Calculated properties

## In₇O₂₈SbSi₈ (space group C2), wavelength: 345, thickness: 1000, diameter: 30, bias: 2, gap: own, bands: semilocal
a photodiode's simulation (drift-diffusion, with r2SCANh's gap and AMSET on r2SCAN's bands) results
bandwidth (BW) as a photodiode: 0.14 GHz
photodiode quantum efficiency (QE) at 345 nm: 32 %
bandwidth-efficiency product (BEP): 0.05 GHz
photocurrent density at saturation: 54.4 A/cm²